Q: What does r2SCAN+rVV10 give for C₂₂H₁₂Cl₂N₂O (P1̄)?
A: The enthalpy of formation is 0.00 eV/atom.

Task: estimate the r2SCAN+rVV10 result for Cs5K3I8 (R-3m).
Answer: enthalpy of formation -1.72 eV/atom

Task: estimate the r2SCAN+U+rVV10 result for CrHI₄ (C2/c).
Answer: enthalpy of formation -0.31 eV/atom

Task: estimate the r²SCAN result for Au₂NiSc₈ (C2/m).
Answer: enthalpy of formation -0.46 eV/atom

Task: estimate the r²SCAN result for Al₄AuBa₂Pt (Amm2).
Answer: enthalpy of formation -0.72 eV/atom

Task: estimate the r2SCAN+rVV10 result for C₁₈H₁₆BrN (P1̄).
Answer: enthalpy of formation 0.00 eV/atom

Q: What does r2SCAN+U give for YCo₂CmO₆ (Pmc2₁)?
A: The enthalpy of formation is -2.50 eV/atom.

Q: What does r²SCAN give for Ce2YSc3P6 (C2/m)?
A: The enthalpy of formation is -1.71 eV/atom.

Q: What does r²SCAN give for TiTaW14 (Cmmm)?
A: The enthalpy of formation is -0.05 eV/atom.

Task: estimate the r²SCAN result for Cu₁₂Y (I4/mmm).
Answer: enthalpy of formation -0.07 eV/atom

Q: What does r2SCAN+rVV10 give for F₂HgIRb (P2₁/m)?
A: The enthalpy of formation is -1.76 eV/atom.

Q: What does r²SCAN give for AuMgSb (F4̄3m)?
A: The enthalpy of formation is -0.48 eV/atom.

Task: estimate the r²SCAN result for Al₂CuIr₂MnZr₂ (P4̄m2).
Answer: enthalpy of formation -0.71 eV/atom

Q: What does r²SCAN give for V4Ga3 (I4/mmm)?
A: The enthalpy of formation is -0.22 eV/atom.

Task: estimate the r2SCAN+rVV10 result for BrCs₂I₃Mg (Immm).
Answer: enthalpy of formation -1.65 eV/atom

Task: estimate the r²SCAN result for In₂Mg₆Sr (P4/mmm).
Answer: enthalpy of formation -0.20 eV/atom